Calculated properties

C9H13Cl2N3O4PtS in P-1
functional: DFT-HSE06
theoretical band gap Eg: 2.64 eV